Computed values

Task: estimate the r2SCAN on r2SCAN+rVV10 geometries result for a surface Si atom (bonded to N and 2 Si, and to F of the adsorbate; 1.6 Å below the adsorbate-free surface's top heavy atom) beside reacted F2 (split into 2 × F (on Si)) on (2×1)-reconstructed Si(100) surface with one Si–NH$_{2}$ and one Si–H per dimer, all Si–NH$_{2}$ on the same side of the row (at a coverage of 0.85/nm²) (remark: other products may be lower).
Answer: Si Bader charge (ground state) 1.50 e and final-state partial charge on Si from Bader analysis, including the charge of the core hole 0.79 e

Task: estimate the DFT-r2SCAN result for Ag at the Si position in β-trisilicon tetranitride (in the q = -3 charge state).
Answer: Bader atomic charge at a single Si site (distance to defect centre: 3.2 Å) 3.08 e, Bader atomic charge at a single N site (distance to defect centre: 3.2 Å) -2.32 e, Bader atomic charge at a single Si site (distance to defect centre: 3.3 Å) 3.08 e and Bader atomic charge at a single N site (distance to defect centre: 3.4 Å) -2.32 e

Q: What does DFT-r2SCAN give for interstitial Pt in alpha-quartz SiO2 (space group P3221) (charge +2, atom: Si with 4 O at 1.57 to 1.70 Å, 2.7 Å from the defect)?
A: The net Bader charge on Si in the ground state is 3.22 e and the Δq$_{Bader}$(Si) relative to the pristine bulk is -0.01 e.

Task: estimate the r2SCAN on r2SCAN+rVV10 geometries result for a surface Si atom (bonded to 3 C, and to O of the adsorbate; 1.7 Å below the adsorbate-free surface's top heavy atom) beside reacted atomic O (turned into HO2 (with OH from the slab, on Si)) on (0001) surface of 4H-SiC with every top-layer Si atom terminated by a single OH (at a coverage of 1.02/nm²) (remark: an idealized termination; other products may be lower).
Answer: Si Bader charge (ground state) 2.86 e and final-state partial charge on Si from Bader analysis, including the charge of the core hole 2.05 e